{"compound": "Sc4In2O", "space_group": "I4/mmm", "method": "PBEsol", "remark": "without LO-TO splitting", "highest phonon wavenumber at q = 0 (without LO–TO splitting) [cm⁻¹]": 487}
{"compound": "GaHf2Sb3", "space_group": "P-4m2, tetragonal", "method": "PBEsol", "volume per atom [Å3/atom]": 21.5}
{"compound": "Mg2Zn2S3Se", "space_group": "P3m1", "system": "-1% uniaxial strain along [11-20]", "method": "PBEsol", "remark": "without LO-TO splitting", "highest phonon wavenumber at q = 0 (without LO–TO splitting) [cm⁻¹]": 384}
{"compound": "KNa3Te2", "space_group": "P-4m2", "method": "HSE06", "remark": "doubtful", "orientationally averaged effective hole mass (harmonic average) [mₑ]": 0.940}